Computed values

Crystal & Symmetry & Functional & Energy of mixing from Ga4P3As and Al4P3As in the Cm structure [meV/atom] \\
\hline
monoclinic Al1 As1 Ga3 P3 & #8 & PET-OMat-S (machine-learned potential) & 0.414 \\
monoclinic Al3 As1 Ga1 P3 & #8 & PET-OMat-S (machine-learned potential) & 4.509 \\